Calculated properties

Task: estimate the HSE06 result for a Zn interstitial defect (Zn_i) in silicon (charge +1, spin 1/2, about Td symmetry, nucleus: Si with 4 Si at 2.36 to 2.42 Å and 1 Zn at 2.47 Å, 2.47 Å from the atom with the most spin, mean of 4 alike) (remark: probably depends on the cell's size).
Answer: net spin on the atom (in its Voronoi cell) 0.024 electrons, net s spin on the atom (in its PAW sphere) 0.006 electrons, net p spin on the atom (in its PAW sphere) -0.003 electrons and net d spin on the atom (in its PAW sphere) 0.007 electrons